Simulation summary

formula	space group	case	method	remark	result
ordered Ga0.4Al0.6N	Imm2, no. 44	-	AM05	doubtful	harmonic average of the effective mass of holes over crystal directions 0.871 m0
Al5B2P5As2	Imm2, no. 44	-	AK13	-	harmonic average of the effective mass of holes over crystal directions 0.529 m0
BeTe (beryllium telluride)	F-43m, no. 216	-	LDA+SOC	-	harmonic average of the effective mass of holes over crystal directions 0.248 m0
Sc3InGaN5	Imm2, no. 44	-	PBEsol	-	harmonic average of the effective mass of holes over crystal directions 0.501 m0
CaAgAuSiTe3Se	P1, no. 1	-	r²SCAN	-	harmonic average of the effective mass of holes over crystal directions 0.546 m0
Cs2RbIrO6	Fm-3m	-	PBEsol	doubtful	harmonic average of the effective mass of holes over crystal directions 5.662 m0
PbZn2O3	Immm, no. 71	at 5 GPa	TASK	doubtful	harmonic average of the effective mass of holes over crystal directions 0.896 m0
Hf2PtNiSi2	R3m, no. 160	-	r²SCAN	-	harmonic average of the effective mass of holes over crystal directions 0.626 m0; VRH shear modulus G 82.61 GPa; Young's modulus (Voigt–Reuss–Hill average) 213.3 GPa; single-crystal elastic constant C11 280.3 GPa; single-crystal elastic constant C12 119.1 GPa
C3H5N3O8	Cmc21	-	r2SCAN+D3(BJ)	doubtful	harmonic average of the effective mass of holes over crystal directions 6.234 m0
AsS (arsenic monosulfide)	C2/c, no. 15	at 3 GPa	r²SCAN	-	harmonic average of the effective mass of holes over crystal directions 0.596 m0
C24H16N2	P21/c, no. 14	-	LDA	-	harmonic average of the effective mass of holes over crystal directions 3.319 m0
InGa3Al4Se8	P3m1, no. 156	-	r2SCAN+D3(BJ)	-	harmonic average of the effective mass of holes over crystal directions 0.690 m0